formula  space group  case  functional  remark  surface energy per unit area [J/m²]
orthorhombic HfZrAl₅Si (001) surface  Pmma  -  r²SCAN  -  1.23
Pd5Au2In2  Cmcm  (110) surface  r²SCAN  -  1.36
CuMn3N4  I4/mmm  (101) surface  r²SCAN  -  1.23
SrNi2Ge  P63/mmc  (10-13) surface, no spin  GGA-PBEsol  -  1.22
rhombohedral BaY₂ReIrH₁₂ (011̄2) surface  R3m  -  r²SCAN  may be polar  0.52
cubic CsAuGe₂Cl₆ (211) surface  Pa3̄  -  r²SCAN  -  0.13
triclinic vanadium pentasulfide (010) surface  P1  -  r²SCAN  -  0.22
monoclinic LiCaCuSiS₄ (010) surface  P2₁/c  -  r²SCAN  -  0.30